SG4 predicts that TaZr3C2N2 in R-3m, rhombohedral (remark: doubtful: it includes the strain energy of another functional's geometry) has a ΔH_f of -1.38 eV atom⁻¹. LDA predicts that Cu8Ge in I4/mmm (remark: doubtful: it includes the strain energy of another functional's geometry) has a ΔH_f of 0.00 eV atom⁻¹.